Crystal, Symmetry, Theory, Remark, net spin moment [μB/atom]
Hf₃TaPbBi₃, R3, r2SCAN meta-GGA, -, 0.00
Na4Cu2GeSbS2, I4/mmm, vdW-DF3-opt2, -, 0.00
Na₃CaSi₈, P4̄m2, r2SCAN meta-GGA, -, 0.00
TiNbCN, R3m, r2SCAN meta-GGA, -, 0.00
Ti3Ta6O14, P-1, r2SCAN+U, the magnetic order is undecided, 0.04
CdGaAlSiAs4, P2221, r2SCANh, -, 0.00
BaAc₂ZnTe₅, I4/mcm, r2SCAN meta-GGA, -, 0.00
zinc gallate (ZnGa₂O₄), R3̄, r2SCAN meta-GGA, -, 0.00
CsAsO₃, Pna2₁, r2SCAN meta-GGA, -, 0.00
ZrTi5C3, C2/m, r2SCAN meta-GGA, -, 0.00
Fr₂Mg₂(SO₄)₃, P2₁3, HSE06 hybrid DFT, -, 0.00
Au6Sn7Si3P12, R3, r2SCAN+rVV10, -, 0.00
GeB₃, Imma, r2SCAN meta-GGA, -, 0.00
cadmium metavanadate (CdV₂O₆), Pbcn, r2SCAN+U, -, 0.00
Cu₂AgP₆, P2₁/c, r2SCAN meta-GGA, -, 0.00
CsInTe2, I-4m2, r2SCAN meta-GGA, -, 0.00
shcherbinaite (vanadium(V) oxide), -, r2SCAN+U, -, 0.00
Sr₂YN₂, R3̄m, r2SCAN meta-GGA, -, 0.00
La₂NiIr₃, R3̄m, r2SCAN meta-GGA, -, 0.00
Sr5Bi2O2, P4/mmm, r2SCAN+rVV10, -, 0.00
silicon mononitride (SiN), P6₃/mmc, HSE06+D3, -, 0.00
Na5C4S2, P-3m1, r2SCAN meta-GGA, -, 0.00
TaV3O7, P1, r2SCAN+U, -, 0.00
BiAuS₂, P3m1, rev-vdW-DF2, -, 0.00